Computed values

According to DFT-r2SCAN, Fe5Li (P4/mmm, no. 123) has a lowest optical phonon at the zone centre (negative if imaginary) of 63.53 cm⁻¹.
According to r²SCAN+D3(BJ), Al2SiSe (I-42d, no. 122) has a formation energy of -0.35 eV/atom.